First-principles data

At the HSEsol level, SrAgO2 (P4/mmm, tetragonal) shows an atomic volume of 14 A^3/atom.

At the r²SCAN level, Au5In2Sb2(10-11) surface (P-3m1, trigonal) (13.7 Å thick) shows a surface formation energy of 0.5 J m⁻².

According to r²SCAN, H substituting for O in cubic ReO3 (Pm-3m) (1 in 24) (remark: doubtful) has a substitution energy E_sub of 3.1 eV.

At the rVV10 level, Sc3Hf3MnTe2 (P-62m) shows an E_f of -0.5 eV/atom.

According to evGW0@r²SCAN, AgCuAl2Te4 (I-42m, tetragonal) has a computed bandgap energy of 1.5 eV.

At the r²SCAN+D3(BJ) level, the (100) surface of TaRuRhGe (I-4m2) (4.0 Å film) shows a density of electronic states g(E) within roughly 0.2 eV on either side of the Fermi level of 0.576 states/eV per atom.

According to HSE, Cd9Se3Te5S (P31m, trigonal) (two dopants in close proximity) has a unit-cell parameter a of 7.773 Å, a lattice constant c of 22.01 Å and a shortest S–S distance of 4.488 Å.

At the r²SCAN level, Sc6Te5 (C2/m, monoclinic) shows an atomic volume of 26 A^3/atom.

At the HSE level, ScRhAu2 (P4/mmm, tetragonal) shows a density of electronic states g(E) within roughly 0.4 eV on either side of the Fermi level of 0.135 states/eV per atom.

According to r²SCAN, the (101) surface of W3MoCr2 (P4/mmm) (8.7 Å film) has an electron work function of 4.2 eV.

According to AM05, Y9Zn2Ga (Cmmm, orthorhombic) (remark: doubtful: it includes the strain energy of another functional's geometry) has an E_f of -0.2 eV/atom.

At the HSE level, a neutral In vacancy defect (v_In) (site 1 of 2) in BaIn2Te4 (P4/nbm, tetragonal) (28-atom supercell) shows a computed widest gap in the density of states around E_F of 0.570 eV, a total spin moment per cell of 1 μ_B and a largest on-site spin moment of 0.211 μ_B.

At the HSE level, neutral Sr on the Ca site (Sr_Ca) in SrCa2Zn2Si2 (R-3m, rhombohedral) (28-atom supercell) shows a density of electronic states g(E) within roughly 0.4 eV on either side of the Fermi level of 0.299 states/eV per atom.

According to GGA-PBEsol, a neutral Mg vacancy defect (v_Mg) in SrMg2H6 (P4/mmm, tetragonal) (72-atom supercell) (remark: doubtful: the moment doesn't fit the electron count, so bands are partly filled on this k-mesh) has a total spin moment per cell of 0.889 μ_B and a largest on-site spin moment of 0.324 μ_B.

At the PET-MAD-S 1.6 (machine-learned potential) level, RhPt5 (Cmmm, orthorhombic) shows an E_f of 0.0 eV/atom.

At the PET-OMAD-S (machine-learned potential) level, a neutral Zn vacancy (site 3 of 3) in MgAu6Zn5 (C2/m) (24-atom cell, from the pure elements) shows a formation energy E_f of 0.9 eV.

At the GGA-PBEsol level, BaSrCrO4(010) surface (P21/m, monoclinic) (5.8 Å thick) shows a computed bandgap energy of 0.5 eV.

At the HSE level, a neutral La vacancy defect (v_La) in La3RhAl3Ge2 (P31m, trigonal) (27-atom host supercell, chemical potentials taken from the elemental phases) (remark: doubtful: it includes the strain energy of another functional's geometry) shows a formation energy E_f of 3.8 eV.

According to GGA-PBEsol, a neutral Ga-on-In antisite (site 1 of 3) in Sc2In3GaN6 (P3m1) (36-atom cell) has a computed widest gap in the density of states around E_F of 1.354 eV and a computed gap between the highest occupied and lowest unoccupied levels of 1.354 eV.

According to HSE, Zr10AlSnSb4 (I422) has an E_f of -0.8 eV/atom.

At the WC level, a Sb dopant on a Si site (Sb_Si) in TiTa2Si2 (P4/mbm, tetragonal) (1 out of 12) shows a density of electronic states g(E) within roughly 0.4 eV on either side of the Fermi level of 0.452 states/eV per atom.

At the HSE level, a (10-10) surface slab of SrPtZn (thickness: approx. 12 Å, indexing: ordered cell, substitution: Ca for outermost Sr) (remark: doubtful) shows a density of electronic states g(E) within roughly 0.2 eV on either side of the Fermi level of 0.293 states/eV per atom.

According to GGA-PBEsol, Co7Ga3(100) surface (C2/m, monoclinic) (11.3 Å thick) (remark: doubtful: the cells may differ in a second way, such as a distortion that only some of them made, so their differences needn't come from the stated change) has a net magnetic moment μ of 0.8 μB per atom.

According to MS0, a neutral La vacancy in Ba2LaNbO6 (I4/m) (40-atom cell) has a total spin moment per cell of 3 μ_B and a largest on-site spin moment of 0.474 μ_B.